Calculated properties

Formula  Space group  Functional  Result  experiment
Li2Fe3Ni9BP6  P-6  r²SCAN  density 6.29 g/cm³; energy above competing phases 1 meV/atom; cohesive energy 4.63 eV/atom; states at Fermi level 0.38 per eV per atom  -
rhombohedral Ag<sub>2</sub>Pa  R-3m, rhombohedral  r2SCAN+rVV10  density 12.23 g/cm³; energy above competing phases 140 meV/atom; cohesive energy 4.19 eV/atom; states at Fermi level 1.30 per eV per atom  -
tetragonal SbSc<sub>2</sub>  I4/mmm, tetragonal  r2SCAN+rVV10  density 5.06 g/cm³; energy above competing phases 35 meV/atom; cohesive energy 4.62 eV/atom; states at Fermi level 0.92 per eV per atom  -
orthorhombic AgBaNdTe<sub>3</sub>  Cmcm, orthorhombic  GGA-PBE  density 6.26 g/cm³; energy above competing phases -44 meV/atom  -
tetragonal CoCs<sub>4</sub>O<sub>4</sub>  I-42m, tetragonal  GGA-PBE  density 3.67 g/cm³; cohesive energy 3.44 eV/atom  -
trigonal K<sub>2</sub>PdF<sub>6</sub> (potassium hexafluoropalladate(IV))  P-3m1, trigonal  r2SCAN+rVV10  density 3.94 g/cm³; cohesive energy 3.66 eV/atom  -
cubic CsGaO<sub>2</sub>  Fd-3m, cubic  r²SCAN  density 5.24 g/cm³; energy above competing phases 27 meV/atom; cohesive energy 4.26 eV/atom  -
hexagonal GeNaP  P6<sub>3</sub>mc, hexagonal  rev-vdW-DF2  density 3.22 g/cm³; energy above competing phases -25 meV/atom  -
monoclinic ClPrS  P2<sub>1</sub>/c, monoclinic  GGA-PBE  density 4.06 g/cm³; energy above competing phases -19 meV/atom  -
tetragonal Nd<sub>2</sub>O<sub>2</sub>Sb  I4/mmm, tetragonal  r²SCAN  density 6.72 g/cm³; energy above competing phases -54 meV/atom; states at Fermi level 0.14 per eV per atom  -
orthorhombic HBO<sub>2</sub> (metaboric acid)  P2<sub>1</sub>2<sub>1</sub>2<sub>1</sub>, orthorhombic  r²SCAN  density 2.58 g/cm³; energy above competing phases 40 meV/atom; cohesive energy 5.49 eV/atom  HBO2 (metaborite, cubic, P-43n): density = 2.489 g/cm³ (calculated from X-ray cell)
orthorhombic Ge<sub>2</sub>Mn<sub>3</sub>Sb  Cmcm, orthorhombic  r²SCAN  density 6.67 g/cm³; energy above competing phases 31 meV/atom; cohesive energy 3.48 eV/atom; states at Fermi level 0.32 per eV per atom  -
tetragonal Cl<sub>8</sub>MnP  P4<sub>2</sub>/n, tetragonal  GGA-PBE  density 1.59 g/cm³; energy above competing phases 16 meV/atom; cohesive energy 2.67 eV/atom  -
CsEuF3  Pm-3m  r²SCAN  density 5.20 g/cm³; energy above competing phases 19 meV/atom; cohesive energy 4.68 eV/atom; states at Fermi level 0.13 per eV per atom  -
hexagonal AlCuY  P-62m, hexagonal  GGA-PBE  density 5.16 g/cm³; energy above competing phases -60 meV/atom; cohesive energy 4.19 eV/atom; states at Fermi level 0.66 per eV per atom  -
orthorhombic perovskite CeLuO<sub>3</sub>  -  r²SCAN  density 8.37 g/cm³; energy above competing phases 15 meV/atom; cohesive energy 7.11 eV/atom  -
tetragonal F<sub>6</sub>FeLiMg  P4<sub>2</sub>nm, tetragonal  PBE+U  density 3.26 g/cm³  -
PtAl3  Cmcm  r²SCAN  density 6.80 g/cm³; energy above competing phases 13 meV/atom; cohesive energy 4.83 eV/atom; states at Fermi level 0.27 per eV per atom  -
tetragonal FeGe<sub>2</sub>Ti<sub>5</sub>  P-4m2, tetragonal  GGA-PBEsol  density 6.34 g/cm³; states at Fermi level 1.45 per eV per atom  -
hexagonal BiPd  P6<sub>3</sub>/mmc, hexagonal  r²SCAN  density 11.57 g/cm³; energy above competing phases -47 meV/atom; cohesive energy 3.49 eV/atom; states at Fermi level 0.42 per eV per atom  density = 11.88 g/cm³ (sobolevskite, X-ray density)
trigonal EuH<sub>2</sub>O<sub>2</sub>  P-3m1, trigonal  r²SCAN  density 4.89 g/cm³; energy above competing phases 19 meV/atom; cohesive energy 4.41 eV/atom; states at Fermi level 0.32 per eV per atom  -
triclinic Cl<sub>4</sub>H<sub>4</sub>N<sub>4</sub>  P-1, triclinic  r2SCAN+rVV10  density 1.92 g/cm³; cohesive energy 2.87 eV/atom  -
FeAl3O6  R32  r2SCAN+U  density 4.33 g/cm³  -
hexagonal MnN<sub>3</sub>V<sub>2</sub>  P-62m, hexagonal  r²SCAN  density 6.47 g/cm³; energy above competing phases 121 meV/atom; cohesive energy 5.47 eV/atom; states at Fermi level 0.27 per eV per atom  -
monoclinic Fe<sub>2</sub>KSe<sub>4</sub>Ta  Cm, monoclinic  r2SCAN+rVV10  density 4.69 g/cm³; energy above competing phases 101 meV/atom; cohesive energy 4.47 eV/atom  -
UOCl  P4/nmm  r2SCAN+U  density 8.49 g/cm³; energy above competing phases -97 meV/atom  density = 8.78 g/cm³ (tetragonal)
monoclinic Ca<sub>7</sub>N<sub>10</sub>  C2/m, monoclinic  r²SCAN  density 2.92 g/cm³; energy above competing phases 37 meV/atom; cohesive energy 4.37 eV/atom; states at Fermi level 0.30 per eV per atom  -
cubic Ba<sub>2</sub>CrO<sub>6</sub>Ru  Fm-3m, cubic  r²SCAN  density 6.93 g/cm³; energy above competing phases 37 meV/atom; cohesive energy 5.47 eV/atom  -
monoclinic Ca<sub>3</sub>N<sub>6</sub>Sr  C2/m, monoclinic  r²SCAN  density 3.09 g/cm³; energy above competing phases 43 meV/atom; cohesive energy 4.35 eV/atom; states at Fermi level 0.38 per eV per atom  -
Ca2PtO4  Pbam  GGA-PBE  density 6.24 g/cm³; cohesive energy 5.11 eV/atom  -
tetragonal LuOI (lutetium oxyiodide)  P4/nmm, tetragonal  r²SCAN  density 7.46 g/cm³; energy above competing phases 8 meV/atom; cohesive energy 5.72 eV/atom  -
orthorhombic MnCuAs (copper manganese arsenide)  Pnma, orthorhombic  GGA-PBE  density 7.23 g/cm³; energy above competing phases 135 meV/atom; cohesive energy 3.50 eV/atom; states at Fermi level 0.06 per eV per atom  -